First-principles data

Crystal & Space group & Theory & Remark & Result \\
\hline
trigonal Ti$_{2}$NbB$_{4}$Cl$_{2}$ & No. 164 & r2SCAN+rVV10 & - & width of the photon-energy range with indefinite permittivity 0.31 eV; chroma 5; lightness index L* 71; a* (redness/greenness) -3; CIE 1976 colour parameter b* -4; lowest plasma energy ħω_p over all polarisations 0.40 eV \\
TlErTe2 & R-3m & r2SCAN+rVV10 & - & average volume per atom 33.6 Å^3/atom \\
LaLu5RhAg3 & P4mm & r2SCAN & - & volumetric mass density 10.11 g/cm³; energy above the convex hull of competing phases 50 meV atom⁻¹; crystal binding energy relative to isolated atoms 4.32 eV per atom; density of states at the Fermi level 0.74 per eV per atom \\
hexagonal CsNb$_{3}$S$_{6}$ (cesium niobium sulfide) & No. 189 & r2SCAN & the magnetic order is undecided & maximum local magnetic moment 0.13 μB; J$_{s}$ 0.03 T; modulus of the electron spin polarization P(E$_{F}$) 33 %; energy of the lowest non-ferromagnetic order relative to the ferromagnetic state 0.0 meV per magnetic atom \\
rhombohedral Sr$_{4}$AlSi$_{7}$ (strontium aluminum silicide) & No. 146 & r2SCAN & - & E$_{f}$ -0.41 eV per atom \\
hexagonal KTa$_{3}$O$_{5}$F$_{6}$ & No. 174 & HSE06 & - & theoretical min. direct gap 5.61 eV; theoretical E$_{g}$ (with SOC) 5.39 eV \\
rhombohedral Na$_{2}$ThTeO$_{6}$ & No. 148 & r2SCAN & - & average volume per atom 13.7 Å^3/atom \\
rhombohedral CsLaO$_{2}$ (cesium lanthanum oxide) & No. 166 & r2SCAN & - & magnetic moment 0.00 μ_B/atom \\
triclinic BaAs$_{2}$Te$_{2}$S$_{2}$ & No. 2 & r2SCANh & - & average volume per atom 32.4 Å^3/atom \\
cubic Ba$_{4}$Pd$_{3}$ intermetallic & No. 220 & a learned potential, at 300 K with vibrations, on a structure that the potential relaxed and DFT didn't & - & finite-temperature volume V at room temperature (MLIP, vibrations included) 32.98 Å^3/atom \\
hexagonal BaRh$_{4}$Sn$_{6}$ intermetallic & No. 187 & r2SCAN & - & theoretical band gap 0.00 eV \\
tetragonal YIn$_{2}$Te (yttrium indium telluride) & No. 123 & r2SCAN+rVV10 & - & fraction of incident solar radiation absorbed by a flat surface 30 %; −Re(ε)/Im(ε) at a wavelength of 633 nm 0.32; optical reflectivity at a wavelength of 633 nm 71 %; daylight transmittance at a film thickness of 10 nm 22 %; reflectivity difference ΔR between polarisations at λ = 633 nm 10 points \\